With transition-state theory on rev-vdW-DF2//r²SCAN+rVV10 (no better than guessing on published processes), we obtain for the initial uptake of pentakis(dimethylamido)tantalum after the inhibitor (dimethylamino)trimethylsilane (100 Pa; a layer with a one-molecule gap in each cell wherever it stays) on bare Ru(0001) as against amorphous SiO2 with 4.1 × 10¹⁴ OH/cm² (precursor at 10 Pa) (remark: this method missed its lab check on sticking probabilities; first steps on ideal surfaces, not a film's selectivity; one patch of a glass that a learned potential made; the slab has a lower form; this approach missed its lab check on selectivity; uptake on Ru(0001) may be too high; uptake on SiO2 may be too high) a log10 uptake rate on Ru(0001) minus log10 uptake rate on SiO2 at 150 °C of 7.1 and a log10 uptake rate on Ru(0001) minus log10 uptake rate on SiO2 at 250 °C of 5.4.